Calculated properties

Task: estimate the r2SCAN+rVV10 result for the band of the O-H stretch of hydrogen-bonded OH bonded to Si (the 2nd highest in wavenumber of 3 such; one mode per cell) at the reacting site after the step O-H* + Si(nPr)(OMe)3 → O-Si(OMe)3* + C3H8 on α-cristobalite SiO2(101) with 4.9 single silanols per nm² (1.6 nm² cell) (remark: such values missed their lab check in r2SCAN+rVV10; the product may have lower forms).
Answer: ν̃_harm 3571 cm-1 and ω_harm (D in place of H) 2605 cm-1